O4Sn3Zn (Pmm2) | DFT-LDA | frequency of the lowest Γ-point optical mode (negative values denote imaginary frequencies): 65.82 1/cm
BrCl3PdTl2 (Amm2), -0.8% uniaxial strain along [001] | r²SCAN | frequency of the lowest Γ-point optical mode (negative values denote imaginary frequencies): 32.69 1/cm | direction-averaged optical dielectric constant: 3.815 | n_∞ (orientational average): 1.953
CH5NO2 (Pc), at 1 GPa | rVV10 | frequency of the lowest Γ-point optical mode (negative values denote imaginary frequencies): 56.92 1/cm
Br3CdPZn2 (Pm) | GGA-PBEsol | frequency of the lowest Γ-point optical mode (negative values denote imaginary frequencies): 36.29 1/cm | direction-averaged optical dielectric constant: 5.125 | n_∞ (orientational average): 2.264